First-principles data

Formula & System & Method & Remark & Result \\
\hline
2-atom Rh cluster on CH$_{3}$-terminated Si(111), with one CH$_{3}$ per top-layer Si atom & best structure from the search, no reaction with the substrate & r²SCAN+rVV10 & this method missed its lab check; may include a change of the surface itself; an atom lies within the surface; includes the cost of raising sunken adatoms to the surface; rests on an intact structure that is metastable against reacting with the surface & binding energy per atom relative to isolated adatoms (positive = bound) -2.53 eV; E$_{detach}$ (one atom to an isolated adatom) -5.06 eV \\
adsorbed W cluster of size n = 6 on Ag(111) & best structure from the search, no reaction with the substrate & PBEsol & the same calculation in r2SCAN+rVV10 missed its lab check; rests on an intact structure that is metastable against reacting with the surface & binding energy per atom relative to isolated adatoms (positive = bound) 3.58 eV; E$_{detach}$ (one atom to an isolated adatom) 4.23 eV; E/atom above the bulk metal 2.81 eV; average binding energy per atom of the supported cluster, free-atom reference (positive = bound) 6.33 eV; binding energy relative to separate adsorbed clusters of 4 and 2 atoms (positive if bound) 4.52 eV; binding energy relative to separate adsorbed clusters of 3 and 3 atoms (positive if bound) 3.79 eV \\
Cu_4 cluster on α-cristobalite SiO$_{2}$(101) (2.4 OSiMe3/nm², 2.4 OH/nm²) & best structure from the search, no reaction with the substrate & PBEsol & the same calculation in r2SCAN+rVV10 missed its lab check; an atom lies within the surface; may include a change of the surface itself; includes the cost of raising sunken adatoms to the surface & binding energy per atom relative to isolated adatoms (positive = bound) 1.63 eV; E$_{detach}$ (one atom to an isolated adatom) 2.54 eV \\
3-atom Ti cluster on bare NiSi(010), in the setting Pnma, whose b is the shortest axis & putative global minimum, including any reaction with the surface & RPBE & the same calculation in r2SCAN+rVV10 missed its lab check; may include a change of the surface itself; it reacts with the surface, and a lower structure may well be missing; the thin slab distorts; the surface is metastable, as it has a lower form & binding energy per atom relative to isolated adatoms (positive = bound) 0.24 eV; E/atom above the bulk metal -0.74 eV; average binding energy per atom of the supported cluster, free-atom reference (positive = bound) 5.56 eV \\
a 6-atom Cu cluster on monolayer MoTe2 & lowest form found, unreacted with the surface & r²SCAN+rVV10 & this method missed its lab check & binding energy per atom relative to isolated adatoms (positive = bound) 0.90 eV; E/atom above the bulk metal 1.49 eV; average binding energy per atom of the supported cluster, free-atom reference (positive = bound) 2.65 eV; binding energy relative to separate adsorbed clusters of 4 and 2 atoms (positive if bound) 2.39 eV; binding energy relative to separate adsorbed clusters of 3 and 3 atoms (positive if bound) 2.49 eV \\
Mo_4 adsorbed on O-for-N substituted TiN(111) (the next N layer fully replaced by O) & best structure from the search, no reaction with the substrate & r²SCAN+rVV10 & this method missed its lab check; an idealized termination & binding energy per atom relative to isolated adatoms (positive = bound) 0.67 eV; E$_{detach}$ (one atom to an isolated adatom) 1.50 eV; E/atom above the bulk metal 2.66 eV; average binding energy per atom of the supported cluster, free-atom reference (positive = bound) 3.32 eV; binding energy relative to separate adsorbed clusters of 2 and 2 atoms (positive if bound) 2.09 eV \\
cluster of 5 Ru atoms on the clean W termination of WC(0001) & best structure from the search, no reaction with the substrate & r²SCAN+rVV10 & this method missed its lab check & binding energy per atom relative to isolated adatoms (positive = bound) 0.35 eV; E/atom above the bulk metal 0.35 eV; average binding energy per atom of the supported cluster, free-atom reference (positive = bound) 6.32 eV; binding energy relative to separate adsorbed clusters of 3 and 2 atoms (positive if bound) 0.82 eV \\
adsorbed Sb cluster of size n = 5 on W(110) & best structure from the search, no reaction with the substrate & PBEsol & the same calculation in r2SCAN+rVV10 missed its lab check & binding energy per atom relative to isolated adatoms (positive = bound) -0.14 eV; average binding energy per atom of the supported cluster, free-atom reference (positive = bound) 4.92 eV; binding energy relative to separate adsorbed clusters of 3 and 2 atoms (positive if bound) -0.10 eV \\